{"compound": "VSn2NbS8", "space_group": "P2/m", "method": "MS-B86bl", "DOS within ~0.4 eV of EF [states/eV per atom]": 0.199, "spin polarisation near the Fermi level [%]": 62.33, "largest local magnetic moment (spin contribution) [Bohr magnetons]": 1.638}
{"compound": "Y5C", "space_group": "R-3m", "system": "neutral interstitial carbon (C(i)), cell size N_atoms = 24", "method": "r2SCAN+D3(BJ)+SOC", "DOS within ~0.4 eV of EF [states/eV per atom]": 1.087}
{"compound": "Sc3RhAu2", "space_group": "P4/mmm", "method": "HISS", "DOS within ~0.4 eV of EF [states/eV per atom]": 0.406}
{"compound": "Rh3Co4", "space_group": "Imm2", "method": "DFT-HSE06", "DOS within ~0.4 eV of EF [states/eV per atom]": 0.455, "spin polarisation near the Fermi level [%]": -49.37, "largest local magnetic moment (spin contribution) [Bohr magnetons]": 2.257}
{"compound": "Heusler TiCu2Al", "system": "copper-site niobium (Nb(Cu)), 1 out of 16", "method": "DFT-r2SCAN", "DOS within ~0.4 eV of EF [states/eV per atom]": 0.451}
{"compound": "Mg3HfNi8", "space_group": "Cm", "system": "neutral nickel vacancy defect (Vac(Ni)) (site 1 of 4), cell size N_atoms = 36", "method": "DFT-r2SCAN", "DOS within ~0.4 eV of EF [states/eV per atom]": 0.836}
{"compound": "NiCu2Si", "space_group": "I-4m2", "method": "r2SCAN-L", "DOS within ~0.4 eV of EF [states/eV per atom]": 0.428}
{"compound": "YZrAs", "space_group": "I4/mmm", "system": "neutral arsenic-on-yttrium antisite defect (As(Y)), cell size N_atoms = 30", "method": "DFT-HSE06", "DOS within ~0.4 eV of EF [states/eV per atom]": 0.648}
{"compound": "La2ZnN2", "space_group": "I4/mmm", "method": "DFT (LDA)", "DOS within ~0.4 eV of EF [states/eV per atom]": 0.316}
{"compound": "Pt2Pd5", "space_group": "C2/m", "system": "neutral Pt vacancy, 28-atom cell", "method": "DFT-PBEsol", "DOS within ~0.4 eV of EF [states/eV per atom]": 1.621}
{"compound": "Hf2Ge", "space_group": "I4/mcm", "system": "W substituting for Ge, 1 in 8", "method": "r2SCAN+SOC", "DOS within ~0.4 eV of EF [states/eV per atom]": 0.627}
{"compound": "Ti2Co3Ni4Al5", "space_group": "P4mm", "system": "nickel-site lithium (Li(Ni)) (site 3 of 4), Li doping level: 25%", "method": "BEEF-vdW", "DOS within ~0.4 eV of EF [states/eV per atom]": 0.699, "spin polarisation near the Fermi level [%]": 4.42, "M_tot per cell [Bohr magnetons]": 0.621, "largest local magnetic moment (spin contribution) [Bohr magnetons]": 0.393}
{"compound": "Ru3Al2Si", "space_group": "P2/m", "method": "DFT-HSE06", "DOS within ~0.4 eV of EF [states/eV per atom]": 0.377}
{"compound": "Ca2Zn3", "space_group": "Immm", "system": "zinc-site aluminum (Al(Zn)) (site 1 of 2), Al doping level: 16.7%", "method": "optB88-vdW", "DOS within ~0.4 eV of EF [states/eV per atom]": 0.540}
{"compound": "TiNbCo5Al", "space_group": "P4/mmm", "system": "neutral aluminum-on-cobalt antisite defect (Al(Co)) (next to 8 Co and 4 Nb), cell size N_atoms = 32", "method": "DFT-PBEsol", "DOS within ~0.4 eV of EF [states/eV per atom]": 0.518, "M_tot per cell [Bohr magnetons]": 0.000, "largest local magnetic moment (spin contribution) [Bohr magnetons]": 0.000}
{"compound": "Y2ZrN3", "space_group": "I4/mmm", "system": "yttrium-site scandium (Sc(Y)), 1 out of 10", "method": "DFT-r2SCAN", "DOS within ~0.4 eV of EF [states/eV per atom]": 0.184}
{"compound": "V2W3Sn", "space_group": "Cmmm", "method": "DFT-PBEsol", "DOS within ~0.4 eV of EF [states/eV per atom]": 0.675, "excess enthalpy over a mechanical mixture of Cmmm V5Sn and Cmmm W5Sn [meV atom⁻¹]": 42.66}
{"compound": "Y6Pd4MgGa", "space_group": "I4/mmm", "method": "DFT (LDA)", "DOS within ~0.4 eV of EF [states/eV per atom]": 0.686}
{"compound": "Mn3Ga", "space_group": "P21/m", "system": "In substituting for Ga, 1 in 8", "method": "DFT-r2SCAN", "remark": "doubtful: the cell isn't fully relaxed", "DOS within ~0.4 eV of EF [states/eV per atom]": 0.714, "M_tot per cell [Bohr magnetons]": 0.071, "largest local magnetic moment (spin contribution) [Bohr magnetons]": 3.887}
{"compound": "Ba3AlO", "space_group": "Pm-3m", "method": "DFT (LDA)", "DOS within ~0.4 eV of EF [states/eV per atom]": 0.795}
{"compound": "WMo3N2", "space_group": "P-4m2", "method": "DFT-PBEsol", "DOS within ~0.4 eV of EF [states/eV per atom]": 0.588}
{"compound": "TaMoSi2C4", "space_group": "P3m1", "system": "Ga substituting for Mo, 1 in 4", "method": "rev-vdW-DF2", "DOS within ~0.4 eV of EF [states/eV per atom]": 0.361}
{"compound": "Sn4As3S", "space_group": "Cmmm", "system": "neutral As vacancy (site 1 of 2), 32-atom cell", "method": "DFT (LDA)", "DOS within ~0.4 eV of EF [states/eV per atom]": 0.379}
{"compound": "LaCoAl", "space_group": "Pbcm", "method": "vdW-DF-C09", "DOS within ~0.4 eV of EF [states/eV per atom]": 0.796}